ωB97M-V//ωB97X-D3(BJ) predicts that gaseous FeOF2 (name: difluorooxoiron) has a multiplicity of the electronic ground state of 5.
ωB97M-V//ωB97X-D3(BJ) gives gaseous Rh(EtCp) (name: (ethylcyclopentadienyl)rhodium) a multiplicity of the electronic ground state of 3.
ωB97M-V//ωB97X-D3(BJ) gives gaseous Sb(OEt) (name: ethoxoantimony) a multiplicity of the electronic ground state of 3.
ωB97M-V//ωB97X-D3(BJ) gives gaseous Ni(OH) (name: hydroxonickel) a multiplicity of the electronic ground state of 2.
ωB97M-V//ωB97X-D3(BJ) gives gaseous Co(SiCl3)⁺ (rearranged, cation of: (trichlorosilyl)cobalt) (remark: a ground state's spin is unsure) a multiplicity of the electronic ground state of 4.
ωB97M-V//ωB97X-D3(BJ) gives gaseous Fe(CO)3(CNMe)⁻ (anion of: tricarbonyl(methyl isocyanide)iron) a multiplicity of the electronic ground state of 2.
ωB97M-V//ωB97X-D3(BJ) gives gaseous MnOCl2⁻ (anion of: dichlorooxomanganese) (remark: spin-contaminated) a multiplicity of the electronic ground state of 5.
ωB97M-V//ωB97X-D3(BJ) predicts that gaseous AlCl2(PH3)⁻ (in loosely held pieces, anion of: dichloro(phosphine)aluminium) has a multiplicity of the electronic ground state of 1.
ωB97M-V//ωB97X-D3(BJ) gives gaseous Hf(NMe2)2(NEtMe)⁺ (cation of: bis(dimethylamido)(ethylmethylamido)hafnium) a multiplicity of the electronic ground state of 1.
ωB97M-V//ωB97X-D3(BJ) gives gaseous Zr(OiPr)2⁻ (anion of: diisopropoxozirconium) a multiplicity of the electronic ground state of 2.
ωB97M-V//ωB97X-D3(BJ) predicts that gaseous Mg(NH2)⁺ (cation of: amidomagnesium) has a multiplicity of the electronic ground state of 1.
ωB97M-V//PBE0-D3(BJ) gives gaseous WBr2 (remark: a ground state's spin is unsure) a ground-state spin multiplicity (2S+1) of 5.
ωB97M-V//ωB97X-D3(BJ) predicts that gaseous HfCl2(OH)⁻ (anion of: dichloro(hydroxo)hafnium) has a multiplicity of the electronic ground state of 1.
ωB97M-V//ωB97X-D3(BJ) predicts that gaseous IrF(NH2) (name: amidofluoroiridium) (remark: a ground state's spin is unsure) has a multiplicity of the electronic ground state of 2.
ωB97M-V//ωB97X-D3(BJ) gives gaseous CaMe⁻ (anion of: methylcalcium) a multiplicity of the electronic ground state of 1.
ωB97M-V//ωB97X-D3(BJ) gives gaseous SbS2⁻ (anion of: antimony disulfide) a multiplicity of the electronic ground state of 1.
ωB97M-V//PBE0-D3(BJ) predicts that gaseous SnCl (remark: spin-orbit coupling is treated only roughly) has a ground-state spin multiplicity (2S+1) of 2.
ωB97M-V//ωB97X-D3(BJ) gives gaseous AlCl(NiPr2)⁺ (cation of: chloro(diisopropylamido)aluminium) a multiplicity of the electronic ground state of 1.
ωB97M-V//ωB97X-D3(BJ) gives gaseous Ir(OAc)2⁻ (anion of: bis(acetato)iridium) a multiplicity of the electronic ground state of 1.
ωB97M-V//PBE0-D3(BJ) predicts that gaseous Co(thd)3 (thd: 2,2,6,6-tetramethyl-3,5-heptanedionato) has a ground-state spin multiplicity (2S+1) of 1.
ωB97M-V//ωB97X-D3(BJ) predicts that gaseous IrF⁻ (anion of: iridium monofluoride) has a multiplicity of the electronic ground state of 4.
ωB97M-V//PBE0-D3(BJ) gives gaseous Pd(guan)2 (guan: N,N'-diisopropyl-2-dimethylamidoguanidinato) a ground-state spin multiplicity (2S+1) of 1.
ωB97M-V//PBE0-D3(BJ) predicts that gaseous Sn(NEtMe)2 has a ground-state spin multiplicity (2S+1) of 1.
ωB97M-V//ωB97X-D3(BJ) predicts that gaseous Nb(SH)⁺ (cation of: (sulfanyl)niobium) has a multiplicity of the electronic ground state of 4.
ωB97M-V//ωB97X-D3(BJ) gives gaseous Sn(O)Me⁻ (anion of: methyloxotin) a multiplicity of the electronic ground state of 1.
ωB97M-V//ωB97X-D3(BJ) gives gaseous Mo(CO)(PF3) (name: carbonyl(trifluorophosphine)molybdenum) (remark: a ground state's spin is unsure) a multiplicity of the electronic ground state of 3.
ωB97M-V//ωB97X-D3(BJ) gives gaseous MoCpH(CO)2 (name: dicarbonyl(cyclopentadienyl)hydridomolybdenum) (remark: a ground state's spin is unsure) a multiplicity of the electronic ground state of 1.
ωB97M-V//ωB97X-D3(BJ) gives gaseous Ge(SH)⁻ (anion of: (sulfanyl)germanium) a multiplicity of the electronic ground state of 3.
ωB97M-V//PBE0-D3(BJ) gives gaseous NbF4 a ground-state spin multiplicity (2S+1) of 2.
ωB97M-V//ωB97X-D3(BJ) gives gaseous IrF2(OH)⁺ (cation of: difluoro(hydroxo)iridium) a multiplicity of the electronic ground state of 2.
ωB97M-V//PBE0-D3(BJ) gives gaseous Ru(tmm)(CO)3 (tmm: trimethylenemethane) a ground-state spin multiplicity (2S+1) of 1.
ωB97M-V//PBE0-D3(BJ) predicts that gaseous RhCp(CO)2 has a ground-state spin multiplicity (2S+1) of 1.